Simulation summary

At the r²SCAN+SOC level, tetragonal SSiU(100) (#129) (3.7 Å slab) (remark: doubtful: it includes the strain energy of another functional's geometry) shows a surface energy of 1.0 J/m^2.

According to PET-OMat-S (machine-learned potential), monoclinic Co4Fe5Ge(100) (#12) (5.7 Å slab) has a surface energy of 2.7 J/m^2.

At the DFT-PBEsol level, cubic GeIn2(110) (#225) (11.9 Å slab) shows a surface energy of 0.5 J/m^2.

At the DFT-HSE06 level, tetragonal AlFe5Mn2(100) (#139) (9.7 Å slab) (remark: doubtful: it includes the strain energy of another functional's geometry) shows a surface energy of 1.3 J/m^2.

At the r²SCAN+SOC level, the (100) surface of Ag8As (I4/mmm) (4.3 Å film) (remark: doubtful: it includes the strain energy of another functional's geometry) shows a surface energy of 1.1 J/m^2.

According to DFT-PBEsol, rhombohedral Cr3Fe(0001) (#166) (6.4 Å slab) has a surface energy of 3.6 J/m^2.

According to BLYP, orthorhombic AlAuCaSr(010) (#38) (6.5 Å slab) (remark: doubtful: it includes the strain energy of another functional's geometry) has a surface energy of 0.6 J/m^2.

At the DFT-r2SCAN level, orthorhombic AlNOZn(100) (#29) (11.0 Å slab) shows a surface energy of 1.7 J/m^2.

According to DFT-r2SCAN, tetragonal NiSiZr(001) (#129) (12.7 Å slab) has a surface energy of 1.8 J/m^2.

At the vdW-DF2 level, tetragonal GeNbTi(001) (#139) (14.2 Å slab) (remark: doubtful: it includes the strain energy of another functional's geometry) shows a surface energy of 1.3 J/m^2.

According to N12, monoclinic C4Nb2Ti3(001) (#12) (6.5 Å slab) (remark: doubtful: it includes the strain energy of another functional's geometry) has a surface energy of 2.7 J/m^2.

At the PET-OMat-S+D3(BJ) (machine-learned potential) level, monoclinic Ga2SSe2(010) (#8) (11.3 Å slab) shows a surface energy of 0.5 J/m^2.